Simulation summary

r2SCAN predicts that HfVAl [Imma, orthorhombic] has an average Hf Bader charge of 0.97 e, an average V Bader charge of -0.20 e and an average Al Bader charge of -0.77 e.

r2SCAN gives BaNiZr2N4 [Cmcm, orthorhombic] an average Ba Bader charge of 1.37 e, an average Ni Bader charge of 0.77 e, an average Zr Bader charge of 2.30 e and an average N Bader charge of -1.69 e.

r2SCAN gives olivine Mn2GeS4 an average Mn Bader charge of 1.30 e, an average Ge Bader charge of 1.43 e and an average S Bader charge of -1.01 e.

r2SCAN gives RhIrIn2 [P4/mmm, tetragonal] an average Rh Bader charge of -0.64 e, an average Ir Bader charge of -0.98 e and an average In Bader charge of 0.81 e.

r2SCAN gives body-centered cubic thallium an average Tl Bader charge of 0.00 e.

r2SCAN gives zirconia (ZrO2) [Pbca, orthorhombic] an average Zr Bader charge of 2.70 e and an average O Bader charge of -1.35 e.

r2SCAN predicts that In2Sn [Fm-3m, cubic] has an average In Bader charge of 0.18 e and an average Sn Bader charge of -0.37 e.

r²SCAN+rVV10 gives BaPdBi [P63/mmc, hexagonal] an average Ba Bader charge of 1.31 e, an average Pd Bader charge of -0.72 e and an average Bi Bader charge of -0.59 e.

r2SCAN predicts that K2BaBe2H8 [R-3m, rhombohedral] has an average K Bader charge of 0.81 e, an average Ba Bader charge of 1.53 e, an average Be Bader charge of 1.62 e and an average H Bader charge of -0.80 e.

r2SCAN predicts that Th3AlC3 [P4/mmm, tetragonal] has an average Th Bader charge of 1.95 e, an average Al Bader charge of 0.86 e and an average C Bader charge of -2.23 e.

r²SCAN+rVV10 gives SrSnOSe [Pnma] an average Sr Bader charge of 1.57 e, an average Sn Bader charge of 0.93 e, an average O Bader charge of -1.40 e and an average Se Bader charge of -1.10 e.

r²SCAN+U gives Al4Cr2O9 [P-3c1, trigonal] an average Al Bader charge of 2.59 e, an average Cr Bader charge of 1.86 e and an average O Bader charge of -1.56 e.